isolated slab with 4 metal-atom layers built from bulk ferroelectric Pca21 Hf0.5Zr0.5O2 in the (001) orientation, spontaneous polarization along c, Hf/Zr/Hf/Zr plane sequence, 2 H2O/26 Å² adsorbed on each face, 1 H⁺/26 Å² shifted from the + face to the − face; one-shot HSE06 on r2SCAN+rVV10 orbitals and geometries (remark: not checked against measurements; rough, as the bare film leaves this phase); energy change from the bare film (per cell, taking up H2O, negative if favorable) -4.830 eV
isolated slab with 8 metal-atom layers built from bulk ferroelectric Pca21 ZrO2 in the (011) orientation, P along c, adsorption of 1 NH2⁻ on the P+ surface and 1 H⁺ on the P− surface per 38 Å²; HSE06 on r2SCAN+rVV10 geometries (remark: not checked against measurements; rough, as the bare film leaves this phase); energy change from the bare film (per pair of charges put on the faces, taking up NH3, negative if favorable) 0.125 eV
isolated slab with 8 metal-atom layers built from bulk ferroelectric Pca21 HfO2 in the (011) orientation, bulk P along [001], NH-substituted surfaces (3 O replaced per 37 Å² on each); PBEsol on r2SCAN+rVV10 geometries (remark: not checked against measurements; includes the effect of the field from its faces' net charge; rough, as the bare film leaves this phase); energy change from the bare film (per O replaced by NH, taking up NH3 and giving off H2O, negative if favorable) 1.173 eV